Calculated properties

Ir(111) with 1.0×10¹⁴ F/cm² on its terrace, etch step *IrF + *F → IrF2(g) (the Ir is an adatom, and takes F from the terrace), 1.02 nm² supercell | RPBE//r²SCAN+rVV10 (remark: not checked against measurements; the open-shell product is less sure) | reaction energy (to the separated products): 3.22 eV | desorption energy of the gaseous product: 3.03 eV
gas-phase reaction GaMe2(NEt2) → GaHMe2 + EtN=CHMe | transition-state theory on ωB97M-V//PBE0-D3(BJ) (remark: not checked against measurements) | log10 of the high-pressure rate constant in s⁻¹ (200 °C): -3.7 | log10 of the high-pressure rate constant in s⁻¹ (300 °C): -0.7 | log10 of the high-pressure rate constant in s⁻¹ (400 °C): 1.4
w-AlN:In with In at 25% of cation sites, fully relaxed, single Al36In12N48 SQS, single domain | HSE06 (remark: the same calculation in r2SCAN+rVV10 missed its lab check) | piezoelectric constant d33: 5.3 pm/V | piezoelectric constant d31: -2.4 pm/V | piezoelectric constant d15: -3.7 pm/V | piezoelectric constant d33,f of a clamped film (along c): 3.87 pm/V
alpha-Al2O3 (R-3c), Zn migration by the interstitial mechanism, path: the lowest for long-range travel, charge +2 | r²SCAN (remark: a rival form or path lies close; not checked against measurements) | migration barrier at a hydrostatic volume change of -1.5%: 2.538 eV | migration barrier at a hydrostatic volume change of +1.5%: 2.099 eV | migration barrier at -2% biaxial strain in the (001) plane: 2.254 eV | migration barrier at +2% biaxial strain in the (001) plane: 2.316 eV | migration barrier at -1% strain under uniaxial stress along [100] in the most favourable orientation: 2.291 eV | migration barrier at +1% strain under uniaxial stress along [100] in the most favourable orientation: 2.298 eV